First-principles data

PdAu (space group Pmma), (1 0 0) facet, d_slab = 4.7 Å by PBEsol+DMFT -> largest long-lived d-shell local moment in the paramagnetic state 0.055 μB, largest equal-time local magnetic moment of any d shell 0.629 μB, quasi-particle mass in units of the bare band mass 1.092
SrRuP (space group P4/nmm), neutral Sr vacancy, 24-atom cell by r2SCAN+rVV10 -> density of states within about 0.4 eV of the Fermi energy 0.516 states/eV per atom
Ag2CuSnTe4 (space group I-42m) by PBEsol -> ΔEf -0.1 eV/atom
InGaAl4P6 (space group P3m1), neutral In-on-P antisite defect (In_P) (site 5 of 6), 36-atom supercell, referenced to the pure elements by PBEsol -> ΔEf 4.1 eV
MgSnSb2 (space group I-42d), (1 1 0) facet, d_slab = 4.6 Å by PBEsol -> surface energy 0.4 J m⁻²
Y2SiSe (space group R-3m), (10-10) facet, d_slab = 4.7 Å by r2SCAN+D3(BJ) -> calculated band gap 0.0 eV
Mg2La3In4 (space group C2/m) by WC -> density of states within about 0.4 eV of the Fermi energy 0.683 states/eV per atom
triiron silicide (space group P6_3/mmc), substitutional In on the Si site (In_Si), In doping level: 16.7% by MVS -> density of states within about 0.4 eV of the Fermi energy 0.608 states/eV per atom, spin polarization near EF -41.17 %, cell spin magnetic moment 44.82 μB, max. atomic spin moment ms 2.597 μB
ordered ZrS0.5Se1.5 (space group Pmn2_1), 2D sheet, N = 2 layers by HSE06+D3 -> average nearest-neighbor distance 2.619 Å, thickness between the outermost atoms 9.562 Å, average interlayer spacing 6.387 Å
La3Rh2In3 (space group P31m) by BEEF-vdW -> density of states within about 0.4 eV of the Fermi energy 0.773 states/eV per atom
Rh3Cu (space group I4/mmm), (1 0 0) facet, d_slab = 3.7 Å by HSE03 -> calculated band gap 0.0 eV
HNiOCl (space group P63mc), (11-20) surface, 6.6 Å film by HISS -> ionisation energy 8.5 eV
In6NPSb4 (space group Pmm2), neutral vacancy on the In sublattice (V_In) (next to 2 P and 2 Sb), 24-atom supercell, referenced to the pure elements by HSE06 (remark: doubtful: it includes the strain energy of another functional's geometry) -> ΔEf 3.7 eV
BaMgO2 (space group Pnma) by rigid-ion Morse (force field) -> cell volume per atom 16 A^3/atom
Ag4Zn3 (space group I4/mmm), (1 0 0) facet, d_slab = 4.6 Å by r2SCAN (remark: doubtful) -> density of states within about 0.2 eV of the Fermi energy 0.311 states/eV per atom
RhTeBr (space group C2/m), sheet, 2 layers by r2SCAN+D3(BJ) -> CBM effective mass 0.33 m_e
CaPt3PdB (space group P6/mmm), substitutional Cu on the Pd site (Cu_Pd), 1 of 6 replaced by r2SCAN+SOC -> density of states within about 0.4 eV of the Fermi energy 0.400 states/eV per atom
Sn3Ge4C (space group P3m1), neutral vacancy on the Ge sublattice (V_Ge) (site 3 of 4), 32-atom supercell, referenced to the pure elements by LDA (remark: doubtful: it includes the strain energy of another functional's geometry) -> ΔEf 1.8 eV
Ba4Ag2N (space group P2_1/m) by r2SCAN -> cell volume per atom 40 A^3/atom
Mn3V9Si4 (space group Pm-3m) by PBEsol (remark: doubtful: the cell and its end members may not have kept one structure) -> formation energy referenced to the Fm-3m phases of Mn3Si and V3Si 48.16 meV/atom
niobium(IV) selenide (space group P-6m2) by LDA -> density of states within about 0.4 eV of the Fermi energy 0.760 states/eV per atom
ordered Mg0.375Zn0.625O (space group Fmm2), substitutional Au on the Mg site (Au_Mg) (site 2 of 2), 1 of 6 replaced by rVV10 -> cell spin magnetic moment 0.926 μB, max. atomic spin moment ms 0.408 μB
BaBe2ZnB2O6F2 (space group P-3), neutral vacancy on the F sublattice (V_F), 42-atom supercell, referenced to the pure elements by PBEsol -> ΔEf 6.5 eV
In6N5As (space group P31m), neutral vacancy on the In sublattice (V_In) (site 3 of 3), 36-atom supercell, referenced to the pure elements by LDA (remark: doubtful: it includes the strain energy of another functional's geometry) -> ΔEf 3.7 eV